First-principles data

With r²SCAN, we obtain for a Hf dopant on a Ga site in spinel ZnGa₂O₄ (sublattice concentration 1/8) a unit-cell edge length a of 8.459 Å, a doped-site bond distance d_avg, averaged over the 6 nearest neighbours of 2.085 Å and a relative change in volume per atom of 4.783 %.
With DFT-LDA, we obtain for a (100) slab of La₂SbTe₃ (#129) (6.6 Å thick layer) a WF of 4.4 eV.
With r2SCAN+SOC, we obtain for a (001) slab of La₅P₄S (#139) (14.9 Å thick layer) a calculated band gap of 0.0 eV.
Calculations on Y₆In₂NO (#225) with vdW-DF3-opt2 yield a DOS near E_F (about ±0.4 eV) of 0.474 states/eV per atom.
With r2SCAN+rVV10, we obtain for a (10-10) slab of Ni₆Zn₂Ge (#189) (5.9 Å thick layer) an E_surf of 2.2 J m⁻².
Calculations on a Fe dopant on a Ca site in CaNbO₃ (#161) (sublattice concentration 1/6) with r2SCAN+rVV10 (remark: doubtful) yield a total magnetic moment per cell of 0.752 μB.
With GGA-PBEsol, we obtain for Ti₂Zn₅Si (#55) a DOS near E_F (about ±0.4 eV) of 0.384 states/eV per atom, a Hill shear modulus of 79.36 GPa, an aggregate Young's modulus Y (VRH) of 196.0 GPa, a Voigt-Reuss-Hill Poisson ratio ν_VRH of 0.235, a polycrystalline longitudinal elastic wave velocity v_l of 5.859 km s⁻¹ and a polycrystalline transverse sound velocity of 3.448 km s⁻¹.
Calculations on a (110) slab of AuSn (#123) (4.9 Å thick layer) with WC (remark: doubtful) yield a DOS near E_F (about ±0.2 eV) of 0.547 states/eV per atom.
Calculations on Mg₈Ag₂In (#44) with v2-sregTM yield a DOS near E_F (about ±0.4 eV) of 0.338 states/eV per atom.
Calculations on a (11-20) slab of PdAu₃Sn₆ (#156) (9.0 Å thick layer) with optPBE-vdW (remark: doubtful: it includes the strain energy of another functional's geometry) yield an E_surf of 0.6 J m⁻².
With GGA-PBEsol, we obtain for FrOsF6 (R-3) (remark: without LO-TO splitting) a highest Γ-point phonon frequency of 661 cm-1.
Calculations on the (010) surface of Zr2Ti3N5 (Immm) (4.4 Å film) with HSE yield a WF of 2.4 eV.
Calculations on a neutral Pt-site vacancy in Pt₂Pd₈Sn (#2) (cell size N_atoms = 33) with GGA-PBEsol yield a DOS near E_F (about ±0.4 eV) of 1.166 states/eV per atom.
With r2SCAN+rVV10, we obtain for a (001) slab of CoGe (#62) (12.1 Å thick layer) a DOS near E_F (about ±0.2 eV) of 0.721 states/eV per atom.
Calculations on CuAgSn₂Zn₂Mn₂Se₈ (#5) with r²SCAN yield a DOS near E_F (about ±0.4 eV) of 0.190 states/eV per atom, a spin polarization near E_F of -9.99 % and a largest single-site spin moment (m_max) of 4.220 μB.
Calculations on a slab cut parallel to the (001) plane of RhAsTe (ca. 12 Å thick, outermost arsenic exchanged for antimony) with HSE yield a CBM depth below vacuum of 4.5 eV.
Calculations on a Cd dopant on a Cu site in La₂Cu₂O₅ (#55) (sublattice concentration 1/8) with TM yield a DOS near E_F (about ±0.4 eV) of 0.226 states/eV per atom.
Calculations on Ra₂YMoO₆ (#225) with GGA-PBEsol yield a DOS near E_F (about ±0.4 eV) of 0.373 states/eV per atom.
Calculations on Ag3BiO4 (P-43n) with r²SCAN yield a density ρ of 8.582 g/cm³, an average nearest-neighbor distance of 2.210 Å, a unit-cell edge length a of 6.135 Å and an average distance from Bi to its 4 nearest neighbors of 2.355 Å.
Calculations on Zn substituting for Cd in H2CdO2 (Cm) (1 in 6) with HSE yield a ΔE_sub of -0.5 eV.
With GGA-PBEsol, we obtain for a (11-20) slab of RbSnInCl₆ (#149) (7.0 Å thick layer) an E_surf of 0.1 J m⁻².
With GGA-PBEsol, we obtain for a (100) slab of Nb₂RhCo₂ (#127) (6.7 Å thick layer) an E_surf of 3.0 J m⁻².
With r²SCAN, we obtain for a Sb dopant on a Cu site in Pt₇Cu (#225) (sublattice concentration 1/4) (remark: doubtful) a ΔE_sub of -0.2 eV.
Calculations on a neutral C-site vacancy (next to 1 V and 5 Zr) in Zr₃V₂C₅ (#12) (30-atom supercell, referenced to the pure elements) with MACE-MPA-0 (machine-learned potential) yield a defect formation enthalpy ΔH_f of 0.3 eV.
Calculations on a Hg dopant on an In site in Zn₂InPN₄ (#31) (sublattice concentration 1/4) with DFT-LDA (remark: doubtful: the moment doesn't fit the electron count, so bands are partly filled on this k-mesh) yield a total magnetic moment per cell of 0.714 μB and a largest single-site spin moment (m_max) of 0.139 μB.
Calculations on a neutral La vacancy (3-fold site) in La5Ir2Sn (Fmmm) (32-atom cell, from the pure elements) with r2SCAN+SOC (remark: doubtful: it includes the strain energy of another functional's geometry) yield a defect formation enthalpy ΔH_f of 1.6 eV.
With PET-OMat-S (machine-learned potential), we obtain for a Ti dopant on a Mo site in A15 Mo₃Ge (sublattice concentration 1/24) a ΔE_sub of -1.0 eV.
With GGA-PBEsol, we obtain for the (11-20) surface of KTe (P63/mmc) (13.9 Å film) a CBM depth below vacuum of 3.0 eV.
Calculations on filled skutterudite BaOs₄Sb₁₂ with DFT-LDA yield a DOS near E_F (about ±0.4 eV) of 0.736 states/eV per atom.
Calculations on Cs3RbC4O4 (Amm2) with HSE yield a calculated band gap of 3.5 eV.
Calculations on MgTa₂Se₂S₂ (#58) with GGA-PBEsol (remark: doubtful: the gap is so narrow that the bands may be inverted) yield a hole effective mass m_h* harmonically averaged over directions of 0.627 mₑ.
With PBEsol+DMFT, we obtain for ZrNbCo₄ (#216) a largest long-lived d-shell local moment in the paramagnetic state of 0.281 μB and a largest equal-time local magnetic moment of any d shell of 1.779 μB.